Simulation summary

Calculations on an O atom (bonded to 2 In and 2 Zn; 2.83 Å from the defect) at interstitial H (charge -1; as H on metal; nearest metals Zn at 1.6 Å, Zn at 1.7 Å, Zn at 2.4 Å, Zn at 2.5 Å and In at 3.1 Å) in amorphous In-Zn mixed oxide with a molar In-to-Zn ratio of 1:5 with LAK on r2SCAN geometries (remark: such values missed their lab check; a learned potential made the glass; usually not the lowest form at this charge) yield a ¹⁷O quadrupole coupling C_Q (eQV_zz/h) of 2.89 MHz.
With DFT (r2SCAN), we obtain for an O atom (bonded to 1 In and 2 Zn; 2.79 Å from the defect) at an O vacancy (charge +2; the missing O was bonded to 3 In and 1 Ga; nearest metals In at 2.4 Å, In at 2.5 Å, Ga at 2.6 Å, In at 2.8 Å and Zn at 3.4 Å) in a-InGaZnO (In:Ga:Zn = 5:1:6) (remark: such values missed their lab check; a learned potential made the glass) a ¹⁷O quadrupole coupling C_Q (eQV_zz/h) of 4.21 MHz and a quadrupolar asymmetry of 0.54.
With HSE06 on r2SCAN geometries, we obtain for an O atom (bonded to 3 In and 1 Zn; 3.45 Å from the defect) at two interstitial H from a split H2 (charge 0; as one H on metal and a hydroxyl; the metals nearest to either H are In at 1.8 Å, In at 2.6 Å, In at 2.6 Å, In at 2.6 Å and In at 2.7 Å) in a-InGaZnO (In:Ga:Zn = 4:1:1) (remark: such values missed their lab check; a learned potential made the glass) a ¹⁷O quadrupole coupling C_Q (eQV_zz/h) of -3.73 MHz.
With HSE06 on r2SCAN geometries, we obtain for an O atom (bonded to 2 In and 2 Ga at 2.00 to 2.30 Å) in a-InGaZnO (In:Ga:Zn = 1:2:1) (pristine structure from quench run 8) (remark: such values missed their lab check; a learned potential made the glass) a ¹⁷O quadrupole coupling C_Q (eQV_zz/h) of 2.94 MHz.
With DFT (r2SCAN), we obtain for an O atom (bonded to 1 In and 2 Ga; 2.42 Å from the defect) at interstitial H (charge -1; as H on metal; nearest metals Ga at 1.7 Å, Ga at 1.8 Å, Ga at 2.7 Å, Ga at 2.9 Å and Zn at 3.2 Å) in amorphous In-Ga-Zn oxide (In:Ga:Zn = 1:4:1) (remark: such values missed their lab check; a learned potential made the glass; usually not the lowest form at this charge) a ¹⁷O quadrupole coupling C_Q (eQV_zz/h) of 3.84 MHz and a quadrupolar asymmetry of 0.41.
With LAK on r2SCAN geometries, we obtain for an O atom (bonded to 1 Ga and 2 Zn; 2.81 Å from the defect) at an O vacancy holding two H (charge +2; as one H on metal and a hydroxyl; the missing O was bonded to 1 Ga and 2 Zn; nearest metals Ga at 1.7 Å, Zn at 2.1 Å, Zn at 2.1 Å, Zn at 2.9 Å and Zn at 3.8 Å) in amorphous Ga-Zn mixed oxide with a molar Ga-to-Zn ratio of 1:1 (remark: such values missed their lab check; a learned potential made the glass; the sign means little, as η is near 1) a ¹⁷O quadrupole coupling C_Q (eQV_zz/h) of -4.25 MHz.
With DFT (r2SCAN), we obtain for an O atom (bonded to 1 In and 2 Ga; 2.89 Å from the defect) at an O vacancy holding one H (charge -1; as H on metal; the missing O was bonded to 3 Ga; nearest metals Ga at 1.8 Å, Ga at 1.8 Å, Ga at 2.0 Å, Ga at 3.3 Å and Ga at 3.6 Å) in amorphous In-Ga mixed oxide with a molar In-to-Ga ratio of 1:5 (remark: such values missed their lab check; a learned potential made the glass; metals trap two of the electrons, and in HSE06 such forms are almost never as stable as charge +1) a ¹⁷O quadrupole coupling C_Q (eQV_zz/h) of 4.54 MHz and a quadrupolar asymmetry of 0.37.
With DFT (r2SCAN), we obtain for an O atom (bonded to 3 Ga at 1.89 to 1.94 Å) in amorphous In-Ga mixed oxide with a molar In-to-Ga ratio of 1:2 (pristine structure from quench run 5) (remark: such values missed their lab check; a learned potential made the glass) a ¹⁷O quadrupole coupling C_Q (eQV_zz/h) of 3.29 MHz and a quadrupolar asymmetry of 0.26.
Calculations on an O atom (bonded to 1 In and 2 Zn; 2.71 Å from the defect) at an O vacancy (charge +2; the missing O was bonded to 1 Ga and 3 Zn; nearest metals Zn at 1.7 Å, Zn at 2.4 Å, Ga at 2.4 Å, Zn at 3.0 Å and Ga at 3.3 Å) in a-InGaZnO (In:Ga:Zn = 1:1:2) with LAK on r2SCAN geometries (remark: such values missed their lab check; a learned potential made the glass; includes a lasting rearrangement of the glass) yield a ¹⁷O quadrupole coupling C_Q (eQV_zz/h) of 3.44 MHz.
Calculations on an O atom (bonded to 3 In and 1 Ga; 3.54 Å from the defect) at interstitial H (charge +1; as a hydroxyl; nearest metals In at 2.3 Å, In at 2.6 Å, In at 2.7 Å, In at 2.7 Å and Ga at 3.0 Å) in amorphous In-Ga mixed oxide with a molar In-to-Ga ratio of 2:1 with HSE06 on r2SCAN geometries (remark: such values missed their lab check; a learned potential made the glass) yield a ¹⁷O quadrupole coupling C_Q (eQV_zz/h) of 2.92 MHz.
Calculations on an O atom (bonded to 1 In, 1 Ga and 2 Zn; 3.22 Å from the defect) at interstitial H (charge -1; as a hydroxyl; nearest metals Ga at 2.5 Å, In at 2.6 Å, Zn at 2.6 Å, Zn at 3.0 Å and In at 3.1 Å) in a-InGaZnO (In:Ga:Zn = 3:2:1) with HSE06 on r2SCAN geometries (remark: such values missed their lab check; a learned potential made the glass; it may ionize in a larger cell; metals trap two of the electrons, and in HSE06 such forms are almost never as stable as charge +1; includes a lasting rearrangement of the glass) yield a ¹⁷O quadrupole coupling C_Q (eQV_zz/h) of -2.10 MHz.
Calculations on an O atom (bonded to 2 In and 2 Zn; 2.90 Å from the defect) at an O vacancy holding one H (charge +1; as H on metal; the missing O was bonded to 3 In and 1 Zn; nearest metals Zn at 1.9 Å, In at 2.1 Å, In at 2.2 Å, In at 2.8 Å and Zn at 3.0 Å) in amorphous In-Ga-Zn oxide (In:Ga:Zn = 5:1:3) with DFT (r2SCAN) (remark: such values missed their lab check; a learned potential made the glass) yield a ¹⁷O quadrupole coupling C_Q (eQV_zz/h) of 4.38 MHz and a quadrupolar asymmetry of 0.82.